ZnMnTe2 (P-4m2); PBEsol (remark: doubtful); hole effective mass m_h* harmonically averaged over directions 0.653 m_0
AlLuO3 (R3c); PBEsol; mean atomic volume 10.0 A^3/atom
Ag2BaO2 (I4_1/amd), at the lattice parameters of SrAg2O2; PBEsol; lowest zone-center optical phonon frequency (negative if imaginary) 19.69 cm-1
AlSc3Y2N6 (Cm); r2SCAN; unit cell dimension a 14.38 Å; unit-cell parameter b 3.246 Å; c-axis lattice parameter 6.484 Å; mass density 4.774 g/cm^3; average nearest-neighbor distance ⟨d_NN⟩ 2.163 Å; β angle of the conventional unit cell 103.1 deg